DFT results

Compound & Space group & Case & Method & Remark & Calculated energy band gap [eV] & experiment \\
\hline
SnSiO$_4$ & No. 4 & - & HSE06@PBE & - & 4.22 & - \\
Pb$_2$AsI & No. 38 & - & HSE06@PBE & - & 0.50 & - \\
InBN$_2$ & No. 156 & - & HSE06 hybrid DFT & - & 0.59 & - \\
OsTcO$_6$ & No. 123 & at 8 GPa & r2SCAN meta-GGA & - & 0.00 & - \\
LaAgSeTe & No. 160 & at 4 GPa & PBE+D3(BJ) & doubtful: the cells may differ in a second way, such as a distortion that only some of them made, so their differences needn't come from the stated change & 1.06 & - \\
CdZn2S3 & P63mc & - & DFT (PBE) & - & 1.41 & - \\
MoVB$_2$ & No. 109 & - & DFT (PBE) & - & 0.00 & - \\
Cu$_2$O & No. 224 & +2.25% shear strain between [001] and [110] & DFT-LDA & - & 0.59 & unstrained Cu2O (Pn-3m): band gap 2.0 eV (0 K) \\
4H-SiC & No. 186 & started as P63mc & GFN1-xTB (tight binding) & - & 2.42 & band gap 3.23 eV (4H, approximate) \\
Nb$_2$WMo & No. 10 & -2.4% biaxial strain in the (100) plane & r2SCAN meta-GGA & - & 0.00 & - \\
LaZn$_2$ & No. 74 & - & r2SCAN meta-GGA & - & 0.00 & - \\
TiTaGe2 & Pmm2 & - & WC & - & 0.00 & - \\